Computed values

- α-cristobalite SiO2(101) surface with 4.9 single silanol groups per nm², band of the symmetric C-H stretch of CH3 bonded to N (6 modes per cell) at the reacting site after the step Zn-O-H* + Hf(NMe2)4 → Zn-O-Hf(NMe2)3* + HNMe2 (earlier: ZnMe2 binds at O-H and loses Me as CH4, then H2O replaces the grafted group's Me with OH, releasing CH4), 1.6 nm² surface cell: DFT (PBEsol) (remark: not checked against measurements; the product may have lower forms) infrared intensity (per cell, field normal to the surface) 140 km/mol